Computed values

## Cd4SnTe5 in Immm, no. 71
PET-OMAD-S (machine-learned potential) results
Hill shear modulus: 22.76 GPa
polycrystalline Young's modulus (Hill): 59.21 GPa
ν_H: 0.301
longitudinal wave velocity of the polycrystalline aggregate: 3.318 km s⁻¹
isotropic aggregate V_S: 1.771 km s⁻¹
Debye temperature from elastic constants: 194.9 K

## HgInPSe in R3m
PBEsol results
Hill shear modulus: 22.31 GPa
polycrystalline Young's modulus (Hill): 59.39 GPa
elastic tensor component C11: 91.25 GPa
elastic tensor component C12: 39.72 GPa
elastic tensor component C13: 39.36 GPa
elastic tensor component C33: 109.2 GPa

## InGa2Al2As5 in I-4m2, no. 119
PET-OMat-S (machine-learned potential) results
Hill shear modulus: 34.56 GPa
polycrystalline Young's modulus (Hill): 86.79 GPa
elastic tensor component C11: 111.3 GPa
elastic tensor component C12: 22.87 GPa
elastic tensor component C13: 43.39 GPa
elastic tensor component C33: 90.76 GPa

## SrMg2AuGa in I4mm
PET-OMAD-S (machine-learned potential) results
Hill shear modulus: 16.03 GPa
polycrystalline Young's modulus (Hill): 43.09 GPa
elastic tensor component C11: 54.70 GPa
elastic tensor component C12: 38.13 GPa
elastic tensor component C13: 41.61 GPa
elastic tensor component C33: 65.83 GPa